Computed values

crystal  system  functional  remark  result
SiH₄* → SiH₃* + H*, Ru(0001), 3.1 Me-amd nm⁻² precoverage  1.59 nm² cell, Me-amd: N,N'-dimethylacetamidinate  optB88-vdW//rev-vdW-DF2  the same calculation in rev-vdW-DF2 missed its lab check on clean surfaces' barriers  reverse activation barrier from the separately adsorbed products 0.78 eV
H₂_ads → 2 H_ads on Ir(211) (preadsorbed acac, 2.2 nm⁻²)  1.82 nm² cell, acac: acetylacetonate  optB88-vdW//rev-vdW-DF2  the same calculation in rev-vdW-DF2 missed its lab check on clean surfaces' barriers; the saddle is mainly another motion than the bond's breaking  reverse activation barrier from the separately adsorbed products 0.92 eV; Ea,app (from the gas-phase reactant) 0.10 eV
SiH₃SiH₂SiH₂–H bond-breaking step Si₃H₈* → SiH₃SiH₂SiH₂* + H* on Si-terminated NbSi₂(10-12) with 7.8 CH₃O nm⁻² preadsorbed  1.53 nm² cell  optB88-vdW//rev-vdW-DF2  the same calculation in rev-vdW-DF2 missed its lab check on clean surfaces' barriers; the surface itself rearranges; the layer rearranges into a higher form than its reference, and a lower one may exist; the barrier may be too high, as the path starts above the reactants' lowest state  reverse activation barrier from the separately adsorbed products 1.36 eV